1. SrTa2Si4O14 [Pc, #7]: HSEsol computed minimum direct energy gap 5.71 eV, density 4.45 g/cc, E_compound − E_competing phases 21 meV atom⁻¹